Rb2AgPu3O12 (No. 166); r2SCAN shifted to the HSE06 gap; long-wavelength refractive index: 2.29; electronic dielectric constant: 5.23; index of refraction n for 589 nm light: 2.57; double refraction at long wavelengths: 0.106; Δn at 589 nm: 0.283; threshold energy for direct absorption of 1 per micrometer: 2.26 eV
CdSbP (No. 5); r2SCAN+rVV10 shifted to the HSE06 gap; long-wavelength refractive index: 3.91; electronic dielectric constant: 15.3; index of refraction n for 589 nm light: 5.24; double refraction at long wavelengths: 0.667; Δn at 589 nm: 1.251; threshold energy for direct absorption of 1 per micrometer: 1.46 eV
Li3PrP2 (P-3m1); r2SCAN shifted to the HSE06 gap; long-wavelength refractive index: 3.28; electronic dielectric constant: 10.7; index of refraction n for 589 nm light: 3.84; double refraction at long wavelengths: 0.024; Δn at 589 nm: 0.219; threshold energy for direct absorption of 1 per micrometer: 1.36 eV
Na3PmDy2Te6 (No. 12); r2SCAN+rVV10 shifted to the HSE06 gap; long-wavelength refractive index: 2.63; electronic dielectric constant: 6.91; index of refraction n for 589 nm light: 2.98; double refraction at long wavelengths: 0.177; Δn at 589 nm: 0.325; threshold energy for direct absorption of 1 per micrometer: 2.81 eV
Cs2IrF6 (No. 164); r2SCAN shifted to the HSE06 gap; long-wavelength refractive index: 1.60; electronic dielectric constant: 2.57; index of refraction n for 589 nm light: 1.64; double refraction at long wavelengths: 0.028; Δn at 589 nm: 0.062; threshold energy for direct absorption of 1 per micrometer: 2.23 eV
ordered Cs0.5K1.5O (No. 224); r2SCAN+rVV10 shifted to the HSE06 gap; long-wavelength refractive index: 1.80; electronic dielectric constant: 3.25; index of refraction n for 589 nm light: 1.88; threshold energy for direct absorption of 1 per micrometer: 3.66 eV; theoretical absorption threshold measured from the band-gap energy: 0.93 eV; threshold energy for direct absorption of 10 per micrometer: 3.88 eV
Sr14Sn3As12 (R3); r2SCAN+rVV10 shifted to the HSE06 gap; long-wavelength refractive index: 3.09; electronic dielectric constant: 9.52; index of refraction n for 589 nm light: 3.94; double refraction at long wavelengths: 0.098; Δn at 589 nm: 0.694; threshold energy for direct absorption of 1 per micrometer: 1.53 eV
C13H15NO (No. 2); r2SCAN+rVV10 shifted to the HSE06 gap; long-wavelength refractive index: 1.75; electronic dielectric constant: 3.08; index of refraction n for 589 nm light: 1.80; double refraction at long wavelengths: 0.345; Δn at 589 nm: 0.398; V_d: 24
P (P-3m1); r2SCAN+rVV10 shifted to the HSE06 gap; long-wavelength refractive index: 2.98; electronic dielectric constant: 8.87; index of refraction n for 589 nm light: 3.29; double refraction at long wavelengths: 0.660; Δn at 589 nm: 0.792; threshold energy for direct absorption of 1 per micrometer: 2.46 eV; vs lab value: P (I-43m): refractive index 2.1442 (at 589 nm, isotropic form); P (black phosphorus, Cmce): size of the birefringence 0.245 (at 520 nm)
CsCoMo2O8 (C2/m); r2SCAN+U shifted to the HSE06 gap; long-wavelength refractive index: 1.94; electronic dielectric constant: 3.75; index of refraction n for 589 nm light: 1.99; double refraction at long wavelengths: 0.016; Δn at 589 nm: 0.027; V_d: 23
MnAlPa2O8 (No. 12); r2SCAN shifted to the HSE06 gap; long-wavelength refractive index: 2.11; electronic dielectric constant: 4.46; index of refraction n for 589 nm light: 2.17; double refraction at long wavelengths: 0.166; Δn at 589 nm: 0.185; V_d: 25
C5H10N3O4P (No. 2); r2SCAN+rVV10 shifted to the HSE06 gap; long-wavelength refractive index: 1.67; electronic dielectric constant: 2.80; index of refraction n for 589 nm light: 1.71; double refraction at long wavelengths: 0.272; Δn at 589 nm: 0.300; V_d: 29
C14H22O2 (No. 4); r2SCAN+rVV10 shifted to the HSE06 gap; long-wavelength refractive index: 1.62; electronic dielectric constant: 2.64; index of refraction n for 589 nm light: 1.64; double refraction at long wavelengths: 0.036; Δn at 589 nm: 0.038; V_d: 67
AlPo (No. 194); r2SCAN shifted to the HSE06 gap+SOC; long-wavelength refractive index: 3.12; electronic dielectric constant: 9.75; index of refraction n for 589 nm light: 3.74; double refraction at long wavelengths: 0.288; Δn at 589 nm: 0.550; threshold energy for direct absorption of 1 per micrometer: 1.24 eV
Cu3Fe2(SeO3)6 (P21/c); r2SCAN+U shifted to the HSE06 gap; long-wavelength refractive index: 1.95; electronic dielectric constant: 3.81; index of refraction n for 589 nm light: 2.01; double refraction at long wavelengths: 0.092; Δn at 589 nm: 0.098; V_d: 20
Rb3InNp2S6 (C2/m); r2SCAN+rVV10 shifted to the HSE06 gap; long-wavelength refractive index: 2.61; electronic dielectric constant: 6.82; index of refraction n for 589 nm light: 1.63; double refraction at long wavelengths: 0.680; Δn at 589 nm: 1.021; threshold energy for direct absorption of 1 per micrometer: 1.27 eV
ordered SrZr0.5Ti0.5O3 (No. 87); r2SCAN shifted to the HSE06 gap; long-wavelength refractive index: 2.09; electronic dielectric constant: 4.37; index of refraction n for 589 nm light: 2.15; double refraction at long wavelengths: 0.009; Δn at 589 nm: 0.009; V_d: 26
CdF2·2H2O (No. 12); r2SCAN+rVV10 shifted to the HSE06 gap; long-wavelength refractive index: 1.49; electronic dielectric constant: 2.23; index of refraction n for 589 nm light: 1.50; double refraction at long wavelengths: 0.057; Δn at 589 nm: 0.057; V_d: 78
CaFeTeO6 (No. 149); r2SCAN+U shifted to the HSE06 gap; long-wavelength refractive index: 2.18; electronic dielectric constant: 4.76; index of refraction n for 589 nm light: 2.05; double refraction at long wavelengths: 0.439; Δn at 589 nm: 1.877; threshold energy for direct absorption of 1 per micrometer: 1.77 eV
Na4AgAt5 (No. 166); r2SCAN shifted to the HSE06 gap+SOC; long-wavelength refractive index: 2.16; electronic dielectric constant: 4.67; index of refraction n for 589 nm light: 2.36; double refraction at long wavelengths: 0.019; Δn at 589 nm: 0.031; threshold energy for direct absorption of 1 per micrometer: 2.26 eV
Sr4Hf3O10 (No. 139); r2SCAN shifted to the HSE06 gap; long-wavelength refractive index: 1.92; electronic dielectric constant: 3.70; index of refraction n for 589 nm light: 1.95; double refraction at long wavelengths: 0.015; Δn at 589 nm: 0.016; V_d: 43
ZnTiSb2O6 (No. 6); r2SCAN shifted to the HSE06 gap; long-wavelength refractive index: 2.15; electronic dielectric constant: 4.64; index of refraction n for 589 nm light: 2.23; double refraction at long wavelengths: 0.139; Δn at 589 nm: 0.163; V_d: 21
HgGeAsBr (No. 156); r2SCAN+rVV10 shifted to the HSE06 gap; long-wavelength refractive index: 2.96; electronic dielectric constant: 8.73; index of refraction n for 589 nm light: 3.57; double refraction at long wavelengths: 0.075; Δn at 589 nm: 0.244; threshold energy for direct absorption of 1 per micrometer: 2.07 eV
Cs2Cu2ThSe4 (C2/m); r2SCAN+rVV10 shifted to the HSE06 gap; long-wavelength refractive index: 2.45; electronic dielectric constant: 6.02; index of refraction n for 589 nm light: 2.70; double refraction at long wavelengths: 0.228; Δn at 589 nm: 0.325; threshold energy for direct absorption of 1 per micrometer: 2.08 eV
Co2Si(P2O7)2 (No. 15); r2SCAN+U shifted to the HSE06 gap; long-wavelength refractive index: 1.62; electronic dielectric constant: 2.63; index of refraction n for 589 nm light: 1.63; double refraction at long wavelengths: 0.031; Δn at 589 nm: 0.033; V_d: 72
Sb3O6TeCl (No. 8); r2SCAN+rVV10 shifted to the HSE06 gap; long-wavelength refractive index: 1.93; electronic dielectric constant: 3.74; index of refraction n for 589 nm light: 2.00; double refraction at long wavelengths: 0.175; Δn at 589 nm: 0.200; V_d: 21
Ti3O5 (P2/c); r2SCAN+U shifted to the HSE06 gap; long-wavelength refractive index: 2.49; electronic dielectric constant: 6.19; index of refraction n for 589 nm light: 2.87; double refraction at long wavelengths: 0.189; Δn at 589 nm: 0.257; threshold energy for direct absorption of 1 per micrometer: 1.77 eV; vs lab value: Ti3O5 (C2/m): refractive index 2.19 (at 589 nm, least principal value)
EuIrTlH6 (No. 216); r2SCAN shifted to the HSE06 gap; long-wavelength refractive index: 2.24; electronic dielectric constant: 5.04; index of refraction n for 589 nm light: 2.58; threshold energy for direct absorption of 1 per micrometer: 2.13 eV; theoretical absorption threshold measured from the band-gap energy: 0.04 eV; threshold energy for direct absorption of 10 per micrometer: 3.30 eV
Cs2SCl4 (No. 139); r2SCAN+rVV10 shifted to the HSE06 gap; long-wavelength refractive index: 1.81; electronic dielectric constant: 3.29; index of refraction n for 589 nm light: 1.88; double refraction at long wavelengths: 0.356; Δn at 589 nm: 0.421; V_d: 18
FrBe2F5 (No. 5); r2SCAN shifted to the HSE06 gap+SOC; long-wavelength refractive index: 1.42; electronic dielectric constant: 2.00; index of refraction n for 589 nm light: 1.42; double refraction at long wavelengths: 0.001; Δn at 589 nm: 0.001; V_d: 98
Ca4N2S (No. 63); r2SCAN shifted to the HSE06 gap; long-wavelength refractive index: 2.33; electronic dielectric constant: 5.41; index of refraction n for 589 nm light: 2.61; double refraction at long wavelengths: 0.070; Δn at 589 nm: 0.177; threshold energy for direct absorption of 1 per micrometer: 2.12 eV
Tl2VCl5 (No. 123); r2SCAN+U+rVV10 shifted to the HSE06 gap; long-wavelength refractive index: 1.95; electronic dielectric constant: 3.79; index of refraction n for 589 nm light: 2.01; double refraction at long wavelengths: 0.032; Δn at 589 nm: 0.049; V_d: 21